Computed values

tetragonal NbNdNaKO₅ (space group P4/nmm) by r2SCAN+rVV10 -> compression modulus 87 GPa
tetragonal Pd₇MnCa₂P₃ (space group I4̄m2), (103) surface plane by DFT-r2SCAN -> E_surf 1.3 J/m^2
CuPt-ordered InGaP2 (space group R3m) by DD-r2SCANH with spin-orbit coupling -> Eg^dir − Eg (DD-r2SCANH) 0.00 eV
Cs6OBr4 (space group R-3c) by r2SCAN+rVV10 -> G 8 GPa, Young's modulus E 19 GPa
orthorhombic ThSm₃As₄ (space group Cmmm) by r2SCAN+rVV10 -> theoretical density 7.79 g/cm3, energy above the lowest-energy combination of other phases 0 meV atom⁻¹, DOS(EF) 0.23 per eV per atom
cubic Pb₂Rb₂Te₃ (space group I2₁3) by r2SCAN+rVV10 -> E_form -0.8 eV atom⁻¹
orthorhombic HfSc₂Se₄ (space group Cmmm), (110) surface plane by DFT-r2SCAN -> WF 2.2 eV
ScTi15N8 (space group Imm2) by DFT-r2SCAN -> G 127 GPa, Young's modulus E 317 GPa
löllingite-type RuAs₂ by QSGW with the vertex -> fundamental gap from vertex-corrected quasiparticle self-consistent GW 0.81 eV, Eg^dir (QSGW + vertex) 1.18 eV; vs experiment: optical gap = 0.8 eV (300 K, direct, approximate)
Y5Ge3C (space group P63/mcm), (10-12) surface by r2SCAN+rVV10 -> WF 3.4 eV
monoclinic InNi₂Ge (space group P2₁/m) by DFT-r2SCAN -> current spin polarization (I_maj − I_min)/(I_maj + I_min) 0.00 %, minimum plasma frequency over all directions 4.93 eV, ωp (maximum over directions) 7.23 eV, product of bulk resistivity and electron mean free path 10.6 10⁻¹⁶ Ω m², ρλ figure of merit along the optimum axis 7.4 10⁻¹⁶ Ω m², highest ρλ among the transport axes 15.6 10⁻¹⁶ Ω m²
orthorhombic IrAu₃Sr₂Ba₈O₁₆ (space group Pmm2) by DFT-r2SCAN -> V/N 17 Å³ per atom
orthorhombic AlZn₂Sr₂ (space group Immm), (013) surface plane by DFT-r2SCAN -> E_surf 0.6 J/m^2
hexagonal AlZnLa₃S₇ (space group P6₃), (101̄0) surface plane by the study of adsorption in HSE06+D4 (starting from r2SCAN's structures) -> E_ads of CO (HSE06+D4) -0.48 eV
Mg7Pt2Au2 (space group Imm2) by DFT-r2SCAN -> G 30 GPa, Young's modulus E 80 GPa
wurtzite GaN (space group P6₃mc), nitrogen self-interstitial by the study of a defect (r2SCAN, against HSE06's band edges) -> formation energy of the defect with the Fermi level at mid-gap, under growth conditions that favour it 5.31 eV, energy to form the interstitial from its elemental reservoir at a mid-gap Fermi level 4.28 eV
Hf3ZnN (space group Cmcm), (130) surface by DFT-r2SCAN -> r2SCAN-calculated energy of nondissociative adsorption of H₂ -0.39 eV
NiRh3Zn4 (space group P4/mmm), (110) surface, no spin by DFT-r2SCAN -> E_surf 1.9 J/m^2
tetragonal Ni₂NdGe₂ (space group I4/mmm), (105) surface plane, treated as non-magnetic by DFT-r2SCAN -> WF 3.7 eV
hexagonal SnGaEu (space group P6₃/mmc) by DFT-r2SCAN -> compression modulus 46 GPa
Co3Ga2Ge2 (space group Immm), (101) surface by r2SCAN+rVV10 -> E_surf 1.5 J/m^2
Cu16Zn8CoSn7Se24S8 (space group P1) by DFT-r2SCAN (remark: the magnetic order is undecided) -> maximum magnetic moment on an individual atom 2.12 Bohr magnetons, volume magnetization μ0M 0.01 T, abs(P(EF)) 45 %, FM stabilisation energy against the most favourable competing order 4 meV per magnetic atom
tetragonal Cd₂OTe (space group I4̄2d) by DFT-r2SCAN -> G 15 GPa, Young's modulus E 41 GPa
Ca8Y7Bi8MoSe32 (space group C2/m) by HSEsol (remark: the magnetic order is undecided) -> maximum magnetic moment on an individual atom 2.14 Bohr magnetons, volume magnetization μ0M 0.02 T
tetragonal MgLa₂Sb₂ (space group I4/mmm) by DFT-r2SCAN -> compression modulus 54 GPa
Fe2Ni3 (space group C2/m) by DFT-r2SCAN -> V/N 11 Å³ per atom
tetragonal IrHf₅Sb₂ (space group I4/mcm), (100) surface plane by BEEF-vdW, on RPBE's structures -> ΔE_ads of O* (DFT, BEEF-vdW) -3.44 eV
orthorhombic Ir₂S₇ (space group Pmmn) by DFT-HSE06 -> calculated lowest direct bandgap 1.99 eV
La6Ir3Ga (space group P21/m), (20-1) surface by DFT-r2SCAN -> E_surf 0.6 J/m^2
La3Mg7Ga4 (space group C2/m) by DFT-r2SCAN -> E_form -0.4 eV atom⁻¹
tetragonal V₄Nb₄SrBa₇O₂₄ (space group I4̄2m) by DFT-HSE06 -> theoretical density 6.39 g/cm3, energy above the lowest-energy combination of other phases 1 meV atom⁻¹
hexagonal Sr₃SbBO₃ (space group P6₃/mmc) by r2SCAN+rVV10 -> V/N 21 Å³ per atom